Simulation summary

Compound; Space group; Functional; CIELAB lightness L*; a* coordinate in CIELAB color space; CIE b*; CIE 1976 a,b chroma
trigonal LaPdPtIn; P-3m1; r²SCAN; 70; 8; -1; 8